| crystal | space group | functional | remark | mixing enthalpy with respect to Pm-3m CoIr3 and Pm-3m CoNi3 [meV per atom] |
|---|---|---|---|---|
| IrNi2Co | P4/mmm | PET-OMat-S (machine-learned potential) | doubtful: the cell and its end members may not have kept one structure | 24.47 |